Computed values

Crystal  Symmetry  Case  Functional  Formation enthalpy [eV]
BaMn3O6  C2/m  neutral O vacancy, O-rich  r2SCAN  1.93
Ba₂AlSbS₂  Pnma  neutral S monovacancy, under sulfur-rich conditions  HSE06  3.56
Mn₂TiO₆  P4₂/mnm  neutral O monovacancy, under oxygen-rich conditions  r2SCAN+U  2.20
Fe₂VAl  P3̄m1  neutral Fe monovacancy, under iron-rich conditions  r2SCAN  1.14